DFT results

Task: estimate the HISS result for F_O in a-Ga₂O₃ (3-fold O site, pre-defect bonds to Ga of 1.86/1.89/1.96 Å) (remark: a learned potential made the glass; not checked against measurements; one site in one model).
Answer: Fermi level, counted upwards from the conduction band minimum, at which the ion takes two electrons and parts into a neutral O vacancy and a distant ion (charge +1) -0.35 eV

Task: estimate the r²SCAN on HSE06 geometries result for magnesium-site platinum in magnesium oxide (MgO) (charge -1, spin 1/2, about D4h symmetry, nucleus: Mg with 6 O at 2.09 to 2.13 Å, 2.95 Å from the atom with the most spin, mean of 4 alike).
Answer: ²⁵Mg quadrupolar coupling constant CQ -1.64 MHz and spin-up minus spin-down electron count in the atom's Voronoi cell -0.002 electrons

Task: estimate the r²SCAN molecular dynamics result for a recoiling C atom in silicon carbide (SiC) (P6₃mc) (polytype 4H, PKA site: one of the inequivalent sites, coordination: 4 Si, cell: 192 atoms, 0 K, recoil angle: ~3° to [000-1] and 3° to a bonded neighbor's direction, impact parameter: 0.1 Å to Si at 1.9 Å along the recoil axis).
Answer: highest kinetic energy reached by any atom except the primary knock-on atom after a recoil of 97.2 eV 67.3 eV and highest kinetic energy reached by any atom except the primary knock-on atom after a recoil of 106 eV 74.0 eV

Task: estimate the LC-ωPBE-D3(BJ)/SMD//B3LYP-D4 result for Si–O bond cleavage in Si(OSiH₃)F₂-OSiH₃ (a cluster model of SiO₂) by F⁻ in aqueous solution (1 M etchant, 4 more waters treated explicitly, associative channel) (remark: this method missed its lab check; the change with temperature is unreliable).
Answer: log10 of the per-bond transition state theory rate in s⁻¹ at 80 °C in 1 M etchant 4.7

Q: What does r²SCAN give for In₂O₃ (Ia-3) at a substitutional Se doping level of 1.9×10²¹/cm³ (4.17% of O positions) (periodic arrangement of neutral dopant atoms, cell size and shape as in the undoped r2SCAN bulk) (remark: not checked against measurements)?
A: The mean stress-free linear lattice strain is 1.194 %, the lattice strain Δa/a0 normalised by the number of dopant atoms per unit volume is 6.26 Å³ and the theoretical lattice-strain component of ΔEg upon doping is -0.203 eV.

Task: estimate the r²SCAN+rVV10 result for a surface O atom (bonded to Al, and to Hf of the adsorbate; level with the adsorbate-free surface's top heavy atom) beside reacted Hf(NEt2)4 (turned into C16H41HfN4 (with H from the slab, on O)) on a-Al₂O₃ with OH coverage of 7.2 nm⁻² (at a coverage of 0.45/nm²) (remark: one small patch, and a learned potential made the glass; the surface is metastable, as it has a lower form; other products may be lower).
Answer: bonded O–Al distance 1.72 angstrom and d(O–Hf_ads) 1.93 angstrom

Task: estimate the optB86b-vdW on r²SCAN geometries result for Coᵢ diffusion in titanium monosilicide (TiSi) (Pnma) (b < c < a) (remark: not checked against measurements).
Answer: activation energy for migration in the [010] direction 1.73 eV, barrier to long-range 3D migration 2.01 eV and formation energy of the highest transition state for Co migration, referenced to bulk Co 3.17 eV

Task: estimate the HSE06 on r²SCAN+rVV10 geometries result for the planar-constrained layered hexagonal phase of Al₀.₆₇Sc₀.₃₃N with 4.17% of the cations replaced by Si and 4.17% of the anions by C (no applied stress, one SQS realization with cell contents Al₃₀Sc₁₆Si₂C₂N₄₆) (remark: not checked against measurements).
Answer: VBO vs. wurtzite phase, anion-site alignment 0.85 eV and conduction band minimum relative to that of the wurtzite phase, anion-aligned -0.34 eV

Task: estimate the PBEsol on r²SCAN+rVV10 geometries result for a short-circuited TiN(111)/Hf₀.₅Zr₀.₅O₂(001)/TiN(111) capacitor with a polar Pca2_1 film and Ti-terminated electrodes (8 cation planes thick, ordered alloy, rock-salt TiN strained to fit the film, abrupt single-domain model, polarization counted from cubic fluorite, with W in place of all the outermost cations and 1 O added for each outermost cation at its top interface, at the bottom electrode) (remark: the same calculation in r2SCAN+rVV10 missed its lab check; sensitive to spin; includes any change in the interface's bonding).
Answer: switching-induced shift of the electron injection barrier (P away from minus toward the electrode) 0.62 eV

Q: What does rev-vdW-DF2 give for Al(C₂H₅)₂ on Al/Cu-terminated η2-CuAl(001) (axis setting b < c < a)?
A: The ΔΦ_ads at an area of 1.23 nm² per adsorbate is -0.16 eV and the upper end of the adsorbate's harmonic vibrational spectrum is 3001 cm^-1.

Task: estimate the LAK ΔSCF on r²SCAN geometries result for an O atom (of a hydroxyl; neighbours Zn at 2.18 Å (which has 6 O), In at 2.20 Å (3 O), In at 2.28 Å (6 O); H at 1.001 Å; 1.0 Å from the defect) at interstitial H (charge -1; as a hydroxyl; nearest metals Zn at 2.2 Å, In at 2.4 Å, In at 2.6 Å, In at 2.8 Å and Ga at 3.3 Å) in amorphous In-Ga-Zn oxide (In:Ga:Zn = 2:3:1) (remark: a learned potential made the glass; metals trap two of the electrons, and in HSE06 such forms are almost never as stable as charge +1; without the cell's charged background, about 0.2 eV higher per unit of positive charge).
Answer: EB(O 1s) − ⟨EB(O 1s, defect-free film)⟩ 0.93 eV

Q: What does RPBE ΔSCF on r²SCAN+rVV10 geometries give for an I atom (in I3Ti; bonded to Ti, and to 3 W of the surface; one of 2 alike) of reacted TiI4 (split into I3Ti (on W) and I (on W)) on pristine W(110) (at a coverage of 0.88/nm²) (remark: not checked against measurements; other products may be lower)?
A: The core-level I 3d5/2 binding-energy shift (relative to I bonded to Ti in gaseous titanium tetraiodide, after adding the adsorbate-free surface's work function) is -0.92 eV.